Calculated properties

* TiZrO (space group P3m1): GGA-PBEsol incompressibility 180 GPa
* SnSe5 (space group C2/m), sheet, 4 layers: r2SCAN+D3(BJ) electron affinity 5.3 eV
* In$_2$LaMg$_6$ (space group #123), point defect Ga$_{In}$, 1 in 8: GGA-PBEsol mean density of states in a window of roughly ±0.4 eV centred on E$_F$ 0.430 states/eV per atom
* NbLa$_3$O$_7$ (space group #63), point defect Ir$_{Nb}$, 1 in 4: GGA-PBEsol calculated max. energy gap near E$_F$ 1.619 eV, calculated energy separation between the highest filled and lowest empty states 0.000 eV [experimental value: undoped NbLa3O7 (phase not stated): band gap 3.9 eV (powder)]